Computed values

r2SCAN gives LaNi2Zn5 (Immm) a 11 component of the elastic stiffness tensor in Voigt notation of 117 GPa, a 12 component of the elastic stiffness tensor in Voigt notation of 75.1 GPa, a 13 component of the elastic stiffness tensor in Voigt notation of 58.8 GPa, a 22 component of the elastic stiffness tensor in Voigt notation of 161 GPa, a 23 component of the elastic stiffness tensor in Voigt notation of 65.2 GPa and a 33 component of the elastic stiffness tensor in Voigt notation of 115 GPa.